Computed values

MnCo3Ga2 (Cmmm), (010) surface, ending in Co over Ga by r2SCAN meta-GGA => mean tensile surface stress (τ11 + τ22)/2 2.6 N/m
orthorhombic TiAsTe (Immm), (0 0 1) slab, Te termination above Ti by r2SCAN meta-GGA => mean tensile surface stress (τ11 + τ22)/2 0.5 N/m